Computed values

r²SCAN+rVV10 and r²SCAN gives tin sesquioxide (C2/m) a Fröhlich coupling constant α for electrons of 0.865, a polaron binding energy E_pol (electron) of 57 meV, a polaron effective mass m*p (electron) of 0.44 m₀, a valence-band Fröhlich constant of 1.60, a hole polaron binding energy of 106 meV and a m* (hole polaron) of 1.5 m₀.
r²SCAN and r²SCAN+rVV10 predicts that Zr2HfSe6 (P-3m1) has an ion-clamped dielectric constant of 10.3, a phonon contribution to the static permittivity of 25.9, a RI of 3.21, a birefringence magnitude of 0.996, a reflectance R (hν < Eg) of 0.275 and an electronic polarisability of 41.4 Å³ per formula unit.
r2SCAN meta-GGA predicts that SnNaCsO3 (Cmcm) has a calculated minimum direct band gap with spin-orbit coupling of 2.49 eV.
r²SCAN+rVV10 gives V2MoO8 (Cmm2) a K of 74 GPa.
r2SCAN meta-GGA predicts that Ga3Os (P42/mnm) has a square root of the c-axis mean-square displacement (MSD) of Os at 298 K of 0.056 Å, an rms vibrational amplitude of osmium in a direction perpendicular to c at 298 K of 0.052 Å, a square root of the c-axis mean-square displacement (MSD) of Ga at 298 K of 0.091 Å and an rms vibrational amplitude of gallium in a direction perpendicular to c at 298 K of 0.084 Å.
r2SCAN meta-GGA gives InCuLu (P-62m) a plasma frequency of 4.1 eV, a r.m.s. band velocity at the Fermi level of 0.65 ×10⁶ m/s, a N(EF) for both spins of 0.31 per eV per atom, a total e–ph coupling constant of 0.25, an electron–phonon transport coupling constant λtr of 0.32 and a phonon energy at which the cumulative transport electron-phonon coupling reaches half its total of 11 meV.
r²SCAN with spin–orbit coupling predicts that Au2B2SeS3 (C2) has an undoped electrical conductivity over relaxation time at 900 K of 0.00028 ×10¹⁸ per Ω m s.
PBEsol with spin–orbit coupling gives In2Pt (Fm-3m) a high-energy cut-off of the phonon spectrum of 21 meV.